First-principles data

## zinc-blende InP (F-43m), O on P's site next to P on In's site, charge +3, C3v symmetry, local vibrational mode: the 4th highest of 5 found about its light atoms, mostly of atoms other than the defect's O and P, in a phonon gap
r2SCAN results
remark: its lab check passed, but had no case like this
harmonic wavenumber: 269 cm-1

## (0001) surface of β-Si3N4 bearing 6.0 NH2 and 6.0 NH per square nanometer, band of the N-H stretch of NH bonded to two Si (one mode per cell) at the reacting site after the step N-H* + HfI4 → N-HfI3* + HI, cell covering 1.5 square nanometres
PBEsol results
remark: such values missed their lab check in r2SCAN+rVV10; the product may have lower forms
harmonic wavenumber: 3422 cm-1

## (001) facet of monoclinic HfO2 hydroxylated to 7.6 bridging OH sites per nm², band of the O-H stretch of OH bonded to two Hf (the lower in wavenumber of 2 such; one mode per cell) at the reacting site after the step O-H* + O-MoO2Cl* → (O)2MoO2* + HCl (earlier: MoO2Cl2 binds at O-H and loses Cl as HCl), cell covering 1.1 square nanometres
rev-vdW-DF2 results
remark: such values missed their lab check in r2SCAN+rVV10; the product may have lower forms
harmonic wavenumber: 3684 cm-1

## α-cristobalite SiO2(101) with 4.9 single silanols per nm², band of the Hf-O stretch of O bonded to Hf and Ta (one mode per cell) at the reacting site after the step Ta-O-H* + HfCl4 → Ta-O-HfCl3* + HCl (earlier: TaCl5 binds at O-H and loses Cl as HCl, then H2O replaces the grafted group's Cl with OH, releasing HCl (four times)), 1.6 nm² cell
rev-vdW-DF2 results
remark: such values missed their lab check in r2SCAN+rVV10; the product may have lower forms
harmonic wavenumber: 599 cm-1